Crystal	Symmetry	System	Method	Remark	Result
Ni2Si (dinickel silicide)	Pnma, no. 62	vacancy-mediated migration of Hf, replacing nickel, paired with a nickel vacancy, b the shortest and c the longest axis	PBEsol on r2SCAN geometries	not checked against measurements	solute–vacancy binding enthalpy at 0 K (positive when the pair is bound) 0.46 eV
•N≡Si2Ga dangling bond with an added F, near the interface of Si3N4 on polar-face GaN	-	a-Si3N4/GaN(0001) Ga-face, interface 1, 1.3 Å into the a-Si3N4	HSE	one site in one model; the passivant also bonds to other atoms	net spin moment of the cell at charge 0 0.00 μB; distance from the F atom to its nearest bonded neighbor, N, in the 0 charge state 1.426 Å; IAO charge of the F atom, charge state 0 -0.15 e
clean InAs(001) β2(2×4)	-	reaction Al(CH3)3(g) → Al(CH3)2* + CH3* (dissociative adsorption; Al(CH3)2 goes to the As atom and CH3 to the In atom) at a threefold atom at the trench's edge and the dimer atom that it bears (bare In and bare As), periodic surface cell, 2.96 nm²	rev-vdW-DF2//r2SCAN+rVV10	not checked against measurements	binding energy before reaction (negative if bound) -0.72 eV; reaction energy with the separated reactants as the zero of energy, to the product -0.66 eV
β-Si3N4(0001) with NH2 and NH coverages of 6.0 and 6.0 nm⁻²	-	band of the N-C stretch of CH2 bonded to C and N (mixed with the N-C stretch of CH3 bonded to N; the higher in wavenumber of 2 such; 3 modes per cell) at the reacting site after the step N-H* + Hf(NEtMe)4 → N-Hf(NEtMe)3* + HNEtMe, supercell cross-section 1.5 nm²	r2SCAN+rVV10	the product may have lower forms	mean length of the bonds involved in the stretch 1.452 Å; Cartesian IFC between the bonded atoms in the bond direction 18.4 eV/Å²; portion of the band attributable to the stated motion 31 %
monoclinic hafnium oxide	P21/c, no. 14	O–Ti complex (O_i–Ti_Hf), charge +1, spin 1/2, about C1 symmetry, nucleus: O with 3 Hf at 2.06 to 2.12 Å and 1 O at 2.22 Å, 2.22 Å from the atom with the most spin	DD-PBE0 on HSE06 geometries	-	Fermi contact hyperfine coupling a_iso of ¹⁷O -27.2 MHz; ¹⁷O anisotropic HFCC A_aniso (A∥ = A_iso + 2A_aniso) -27.5 MHz; nuclear quadrupole coupling constant of ¹⁷O -1.58 MHz; Voronoi spin population of the atom 0.161 electrons
BaTiO3 (perovskite, 8 f.u. cell, 6 Nd in place of Ba, 6 Al in place of Ti)	-	one quasi-random cell, stress-free, space group Ama2, pseudocubic axes a ≤ b ≤ c	PBEsol on r2SCAN+rVV10 geometries	not checked against measurements	mean Born effective charge Z*aa of Al 2.96 e; mean Born effective charge Z*bb of Al 3.24 e; mean Born effective charge Z*cc of Al 3.24 e; mean Born effective charge Z*aa of Ti 6.65 e; mean Born effective charge Z*bb of Ti 5.36 e; mean Born effective charge Z*cc of Ti 5.36 e
Rh(111) (clean)	-	band of the up-and-down vibration of H bonded to three Rh (one mode per cell) at the reacting site after the step N2H4 → NHNH2* + H* (N2H4 dissociates at a bond to H), supercell cross-section 1.0 nm²	GGA-PBEsol	not checked against measurements; the product may have lower forms	infrared intensity per cell for polarization perpendicular to the surface 0.1 km/mol
(101)-oriented alpha-cristobalite SiO2 with a silanol number of 4.9 OH/nm2 (all single silanols)	-	reaction O-H* + GaCl3 → O-GaCl2* + HCl (first ligand exchange), slab area 1.63 nm² per cell	HSE06-D3(BJ)//r2SCAN+rVV10	-	lowest unoccupied orbital energy of the slab on the vacuum scale after the step, once any gaseous product has left -1.96 eV
amorphous gallium zinc oxide with an atomic Ga:Zn ratio of 1:5	-	Zn atom (bonded to 4 O; 2.64 Å from the defect) at interstitial H (charge +1; as a hydroxyl; nearest metals Zn at 2.6 Å, Zn at 2.6 Å, Zn at 2.7 Å, Zn at 3.1 Å and Ga at 3.4 Å)	r²SCAN	not checked against measurements; a learned potential made the glass; includes a lasting rearrangement of the glass; without the cell's charged background, about 0.2 eV higher per unit of positive charge; with the core hole its sign may differ	initial-state zinc 1s core-electron binding energy minus its mean value in the film without defects 0.07 eV; initial-state contribution to the Zn 1s binding energy shift, referenced to the same atom with no defect present 0.07 eV
non-polar orthorhombic (Pbcn) HfO2 with Se on 1.56% of the anion sites	-	no applied stress or strain, modeled with a Hf32O63Se cell	r2SCAN+rVV10	not checked against measurements	energy relative to the polar orthorhombic Pca2_1 phase 40.6 meV per formula unit
hydroxyl-covered α-Al2O3(1-102) with terminal OH at 4.1/nm² and bridge-bonded OH at 4.1/nm²	-	band of the bend of OH bonded to Al (the higher in wavenumber of 2 such; one mode per cell) at the reacting site after the step O-H* + HfCl4 → O-HfCl3* + HCl, supercell cross-section 1.2 nm²	r2SCAN+rVV10	not checked against measurements; the product may have lower forms; less sure, as it couples to atoms that were held	infrared intensity per cell for polarization perpendicular to the surface 7.8 km/mol
SiO2 on Si(001) (model 2)	-	Si dangling bond (backed by three Si, a centre of the Pb family) with added H near the interface, 1.1 Å into the Si from interface 1	r²SCAN	one site in one model; a lower structure may be missing; the same calculation in HSE06 missed its lab check	binding energy ΔEb at EF − EV(Si) = 0 (reference: H interstitial 7.0 Å into the Si, positive for a bound state) 2.05 eV; H binding energy referenced to an interstitial site 7.0 Å inside the Si (Fermi level at the center of the Si bandgap, positive if favorable) 2.43 eV; Eb (relative to H_i at 7.0 Å depth in Si, EF = EC of Si, positive if bound) 2.35 eV